Calculated properties

TiPdSi in Pnma by DFT (PBEsol) => bulk modulus 182 GPa
TaW₆Ti in P4/mmm by r2SCAN meta-GGA => bulk modulus 275 GPa
Fe9Co2Pt in P4/mmm by DFT (PBEsol) => bulk modulus 213 GPa
GeSeO in P3₁ by DFT (PBEsol) => bulk modulus 33 GPa